Q: What does r2SCAN+rVV10 give for the reaction HfCp2Me2 → Hf(C5H5)2Me* + Me* (HfCp2Me2 = bis(cyclopentadienyl)dimethylhafnium) on pristine Pt(111) (lateral cell area: 1.07 nm²) (remark: its electronic state is in doubt)?
A: The transition-state Bader charge of the reacting Pt atom is -0.22 e, the transition-state Bader charge of the reacting Hf atom is 2.12 e and the transition-state Bader charge of the reacting C atom is -0.22 e.